First-principles data

| crystal | space group | method | net spin moment [μB/atom] |
|---|---|---|---|
| C36 TaCo2 | P63/mmc | r2SCAN | 0.9 |